Formula & System & Method & Remark & q(EF = E_VBM), 4H-SiC [e] & Defect charge state with the Fermi level at the conduction band edge of 4H-SiC [e] \\
\hline
interstitial O near the interface of SiO2 on 4H-SiC(1-100) & 0.0 Å into the 4H-SiC from interface 2, bonded to 2 Si at charge +1, bonded to 2 Si at charge -2 & DFT-r2SCAN & one site in one model; shallow levels aren't counted; the defect moves or rebonds away from this site & 0.00 & -2 \\